First-principles data

A defect pair of the F interstitial and F replacing O (Fᵢ–F_O) in monoclinic InGaZnO₄ (P2/m) (with an ordered cation distribution, O site with local environment 2 Ga + 2 Zn, mean neighbour distance 1.99 Å, net spin moment 2 μB when the charge is +2 and 1 μB when it is +1, in a metastable geometry when it is +1) was studied in HSE06, where its charge-state transition level (+2/+1) referenced to the VBM equals 0.14 eV and its charge-state transition level (+2/+1) under the CBM equals 2.88 eV.
The reaction Cu* + Cl* + HBr(g) → CuBr* + HCl(g) at a top Cu atom (originally bonded to 3 Cl) on CuCl(110) surface (1.60 nm² slab cell) was studied in HSE06-D3(BJ)//r2SCAN+rVV10 (remark: not checked against measurements; the whole slab distorted, so it may not be the real surface), where its ΔE of ligand uptake equals -0.29 eV.
One triplet O2 molecule in amorphous-phase Sc₂O₃ (at the minimum-energy site of one simulation cell, centre 1.01 Å from the closest atom of the guest-free glass, closest contact O···Sc = 2.21 Å) was studied in rev-vdW-DF2 on r2SCAN+rVV10 geometries (remark: not checked against measurements; a learned potential made the glass; bonds of the glass change; the search can miss sites where the gas takes an electron or reacts; the gas is partly an ion, which semilocal DFT favours; some of the gas's spin passes to the glass), where its ΔE_sol (free gas → dissolved state, negative if exothermic) equals 1.33 eV.
a cluster of 2 Sn atoms on the bare TaC(100) surface (most favorable adsorption geometry found, cluster unreacted with the surface) was studied in r2SCAN+rVV10 (remark: this method missed its lab check), where its Eb = [n E_adatom/slab − E_cluster/slab − (n − 1) E_slab]/n equals 0.04 eV, its ΔE for detaching one adatom to infinite separation on the surface equals 0.07 eV and its binding energy per atom relative to free atoms (positive = bound) equals 3.73 eV.